## F-terminated amorphous HfO2 (6.7 F nm⁻²), surface Hf atom (bonded to 5 O and F, and to N of the adsorbate; 3.3 Å below the adsorbate-free surface's top heavy atom) beside intact adsorbed pyridine, θ = 0.84 nm⁻²
PBEsol ΔSCF on r2SCAN+rVV10 geometries results
remark: its lab check passed, but had no case like this; one small patch, and a learned potential made the glass; the surface is metastable, as it has a lower form; its calibration, in a metal, may not carry over; less sure for a transition metal in a compound
Hf 4f7/2 BE (vs. E_vac of the adsorbate-free surface, one-point calibration to experiment): 22.18 eV